Zn3CdS2Se2 (space group Cmm2) by PBE => a-axis lattice constant 8.042 Å, lattice parameter b 8.084 Å, lattice constant c 5.702 Å, theoretical density 4.754 g/cc, mean nearest-neighbor separation 2.429 Å, shortest Zn–neighbor distance in the first coordination shell 2.383 Å